DFT results

formula & space group & functional & length of lattice vector a [Å] & b-axis lattice constant [Å] & c-axis lattice parameter [Å] & ∠(a, c) of the conventional cell [°] \\
\hline
NaCoV$_{2}$O$_{6}$ & C2/m & PBE+U & 4.939 & 8.920 & 6.061 & 108.0 \\